At the r2SCAN level, Cd₂PdY₃ [P4/mmm] (remark: without LO-TO splitting) shows a top zone-centre optical mode of 166 cm-1.
According to r2SCAN, MoNb₄Ta [Cmmm] (uniaxially strained by +1% along [100]) (remark: without LO-TO splitting) has a top zone-centre optical mode of 230 cm-1.
According to r2SCAN+D3(BJ)-ATM, Al₃GaInP₅ [Imm2] (ε_biax = +1% in the (001) plane) (remark: without LO-TO splitting) has a top zone-centre optical mode of 467 cm-1.
According to SG4, ScInO₂ [R3̄m] (remark: without LO-TO splitting) has a top zone-centre optical mode of 597 cm-1.
At the PBEsol level, AgCoBa₂C [P4/mmm] (at 1.5 GPa) (remark: without LO-TO splitting) shows a top zone-centre optical mode of 708 cm-1.
According to PET-OMAD-S (machine-learned potential), GaCd₃La₄ [R3̄m] (remark: without LO-TO splitting) has a top zone-centre optical mode of 126 cm-1.
At the r2SCAN+D3(BJ) level, ordered AuBr₁.₅Cl₀.₅ [Pm] (remark: without LO-TO splitting) shows a top zone-centre optical mode of 235 cm-1.
According to PET-OMat-S (machine-learned potential), FeCr₃Mo₂ [R3̄m] (uniaxially strained by +1.5% along [112̄0]) (remark: without LO-TO splitting) has a top zone-centre optical mode of 370 cm-1.
According to HSE03+SOC, AgGeBi [P3m1] (remark: without LO-TO splitting) has a top zone-centre optical mode of 165 cm-1.
According to HSE06, GdScO2 [R-3m] (at 12 GPa) (remark: without LO-TO splitting) has a top zone-centre optical mode of 702 cm-1.
According to rVV10, 1T-VSe₂ (sheared by +1.5% between the [11̄00] and [112̄0] axes) (remark: without LO-TO splitting) has a top zone-centre optical mode of 308 cm-1.
According to rVV10, SrGe₂Br₆ [C2/m] (remark: without LO-TO splitting) has a top zone-centre optical mode of 174 cm-1.
At the r2SCAN level, ordered Hf₀.₅Ti₀.₅Ru [Fm3̄m] (ε_biax = -1.2% in the (001) plane) (remark: without LO-TO splitting) shows a top zone-centre optical mode of 247 cm-1.
According to PET-OMat-S (machine-learned potential), TiRuAs [P-62m] (remark: without LO-TO splitting) has a top zone-centre optical mode of 287 cm-1.
At the HSE06+D3 level, SiH₃Cl [Cmc2₁] (at 4 GPa) (remark: without LO-TO splitting) shows a top zone-centre optical mode of 2369 cm-1.
At the r2SCAN level, In₆N₃S₂O [C2/m] (remark: without LO-TO splitting) shows a top zone-centre optical mode of 360 cm-1.